Q: What does SevenNet-0 (machine-learned potential) give for InAl4N2As3 (R3m)?
A: The Hill-averaged shear modulus GH is 25.40 GPa, the isotropic Young's modulus in the Voigt–Reuss–Hill (VRH) scheme is 68.45 GPa, the c11 is 101.8 GPa, the c12 is 58.37 GPa, the c13 is 53.98 GPa and the c33 is 142.8 GPa.

Task: estimate the r2SCAN result for MgLu3Rh3Zn2 (No. 38).
Answer: V/N 18.5 Å³/atom

Q: What does WC give for TiSn3S4Te4 (No. 5) (remark: doubtful: it includes the strain energy of another functional's geometry)?
A: The formation enthalpy is -0.42 eV atom⁻¹.

Q: What does PBEsol give for MgMn3Hg2Te6 (No. 5)?
A: The magnetization M is 1.24 μB/atom.